First-principles data

| compound | system | method | remark | result |
|---|---|---|---|---|
| lone Ni adatom at a square-microfaceted A step on Pd(111) | - | r2SCAN+rVV10 | this method missed its lab check on metal adatoms; the slab's magnetism may be an artefact | step-foot adsorption energy, E_ads = E(slab+atom) − E(slab) − E(atom) -4.567 eV |
| the reaction MoOCl4* → MoOCl3* + Cl* on Mo(110) precovered with 8.0 Cl per nm² | 1.12 nm² cell | RPBE//rev-vdW-DF2 | this method puts whole depositions too far uphill; the layer rearranges into a higher form than its reference, and a lower one may exist; an adsorbed state may be short-lived | ΔE_r (each adsorbed species calculated separately) 0.72 eV |